Q: What does r²SCAN+rVV10 give for PtS2 (platinum disulfide) (space group No. 164) (remark: doubtful: it relaxed to a cell whose proportions differ from the given one's by over 8%)?
A: The calculated energy gap is 0.8 eV.
Experimentally, it has a band gap of 0.95 eV (layer-type structure).